We ran PET-OMat-S (machine-learned potential) on Au₂GaMn [Fm-3m] and found that its mean atomic volume is 17 Å³ per atom.